DFT results

Calculations on a (001) slab of silver bismuth selenide Ag3BiSe4 [C2/m, #12] with the study of adsorption in HSE06+D4 (starting from r²SCAN+rVV10's structures) (remark: on one of two sides that nearly tie) yield an adsorption energy of O less that of S by HSE06+D4 of 1.964 eV.